Calculated properties

Calculations on KNaIn2I4 (P2/m) with HSE06 yield an E_form of -1.1 eV per atom.
Calculations on ordered Sc0.4Ga0.6N (Imm2) with vdW-DF-cx (remark: doubtful: it includes the strain energy of another functional's geometry) yield an E_form of -1.2 eV per atom.
With PBEsol, we obtain for BiInPb2S5 (Cmc2_1) an E_form of -0.5 eV per atom.
Calculations on Ta5Sn (Cmmm) with vdW-DF3-opt1 (remark: doubtful: it includes the strain energy of another functional's geometry) yield an E_form of 0.0 eV per atom.